{"compound": "non-crystalline Al2O3 with 7.2 surface OH groups per square nanometer", "system": "reaction O-H* + Ru(EtCp)2 → O-Ru(EtCp)* + EtCpH (Ru(EtCp)2 = bis(ethylcyclopentadienyl)ruthenium) at a full inhibitor layer of ethanol (bound by EtOH + OH* → C2H5O* + H2O; 5.4 per nm²), less one molecule per cell,, 1.11 nm² cell, gas at 10 Pa", "method": "transition-state theory on rev-vdW-DF2//r2SCAN+rVV10", "remark": "not checked against measurements; no saddle was found; one patch of a glass that a learned potential made; the products lie above the transition state; the slab has a lower form; with estimated vibrations", "common logarithm of the net per-site reaction rate in s⁻¹ at 150 °C, competition from other reactions ignored": -24.8, "common logarithm of the net per-site reaction rate in s⁻¹ at 250 °C, competition from other reactions ignored": -20.5, "common logarithm of the net per-site reaction rate in s⁻¹ at 350 °C, competition from other reactions ignored": -17.6}
{"compound": "bare W(110)", "system": "reaction iPrOH → C3H7O* + H* (by C-H scission; iPrOH = isopropanol), 1.13 nm² cell, gas at 10 Pa", "method": "transition-state theory on rev-vdW-DF2//r2SCAN+rVV10", "remark": "this method missed its lab check on sticking probabilities; a lower path may exist; assumes that the H is carried off; with estimated vibrations", "common logarithm of the net per-site reaction rate in s⁻¹ at 150 °C, competition from other reactions ignored": 4.5, "common logarithm of the net per-site reaction rate in s⁻¹ at 250 °C, competition from other reactions ignored": 4.2, "common logarithm of the net per-site reaction rate in s⁻¹ at 350 °C, competition from other reactions ignored": 3.8, "common logarithm of the net per-site reaction rate in s⁻¹ at 450 °C, competition from other reactions ignored": 3.4}
{"compound": "non-crystalline SiO2 with 4.1 surface OH groups per square nanometer", "system": "reaction O-[C8H11O2Si]* + HfCl4 → O-HfCl3* + [C8H11O2Si]Cl at a full inhibitor layer of trimethoxy(phenyl)silane (bound by SiPh(OMe)3 + H* → SiC8H11O2* + CH4O; 2.1 per nm²), 1.45 nm² cell, gas at 10 Pa", "method": "transition-state theory on optB88-vdW//r2SCAN+rVV10", "remark": "not checked against measurements; one patch of a glass that a learned potential made; the slab has a lower form; with estimated vibrations", "common logarithm of the net per-site reaction rate in s⁻¹ at 150 °C, competition from other reactions ignored": -17.0, "common logarithm of the net per-site reaction rate in s⁻¹ at 250 °C, competition from other reactions ignored": -12.6, "common logarithm of the net per-site reaction rate in s⁻¹ at 350 °C, competition from other reactions ignored": -10.8}
{"compound": "Si(100)-2×1:H, with a single H on every dimer atom", "system": "reaction GeCl4 → GeCl3* + Cl* (opening one of the surface's Si-Si bonds), 1.18 nm² cell, gas at 10 Pa", "method": "transition-state theory on HSE06-D3(BJ)//r2SCAN+rVV10", "remark": "r2SCAN+rVV10 missed its lab check on sticking probabilities; from a constrained structure, not a true saddle; with estimated vibrations", "common logarithm of the net per-site reaction rate in s⁻¹ at 150 °C, competition from other reactions ignored": -13.3, "common logarithm of the net per-site reaction rate in s⁻¹ at 250 °C, competition from other reactions ignored": -10.7, "common logarithm of the net per-site reaction rate in s⁻¹ at 350 °C, competition from other reactions ignored": -8.8, "common logarithm of the net per-site reaction rate in s⁻¹ at 450 °C, competition from other reactions ignored": -7.5}